Calculated properties

[r2SCAN with HSE06 band edges] Sr5Ge2N6 (C2/c), N vacancy, site 8f at 0.22 0.07 0.44: zero-phonon energy for electron capture at a centre of charge +2 = 1.74 eV, Franck–Condon shift for electron capture at charge +2 = 0.66 eV, average phonon energy for electron capture in charge state +2 = 49 meV, Huang–Rhys factor (lower bound) for electron capture in the +2 charge state = 13.4, classical barrier for electron capture by multiphonon emission at a center of charge +2 = 0.44 eV, PL band maximum ħω_max for radiative capture of a CBM electron in charge state +2 = 1.08 eV
[r2SCAN+rVV10] GaAlSbAs (R3m), (10-11) surface, ending in Ga over Sb and, on the other side, ending in As over Al: avg. surface energy γ_s = 0.87 J/m^2, tensile surface stress averaged over both faces and all in-plane directions = 0.4 N/m
[r2SCAN with HSE06 band edges] MgHgSi2P4 (I-4), O on P's site, in the growth that favours it most (remark: further charges may be stable): defect formation energy E^f for a mid-gap Fermi level = 2.27 eV
[r2SCAN+rVV10] PaOBr2 (R3m): Pa spin moment magnitude (with SOC) = 0.58 μB, net spin moment with SOC = 0.94 μB per formula unit
[r²SCAN] cubic Y2O3 (Ia-3), (110) surface, ending in YO3 over 2 Y, 3 O, Y, YO2, O, 2 Y, O, YO2, Y, 3 O, 2 Y, YO3 and YO2, from the bulk band edges: electron affinity χ = 0.5 eV [experimental value: Y2O3 (Ia-3): electron affinity 1.84 eV]
[r2SCAN+rVV10] Ta2Te3 (P21/m): layer thickness between outermost atomic planes = 4.10 angstrom, bulk layer spacing d = 7.15 angstrom, min. interlayer contact length = 3.79 angstrom
[r²SCAN] Co3Ni7 (C2/m), (11-2) surface, ending in Co3Ni7 over Co3Ni7: half the trace of the surface stress tensor (tensile positive) = 2.2 N/m
[r2SCAN with HSE06 band edges] YSc2N3 (P-3m1), Ho_Y, at the allowed chemical potentials that minimize its formation energy: E_form at the VBM (q = 0) = 0.01 eV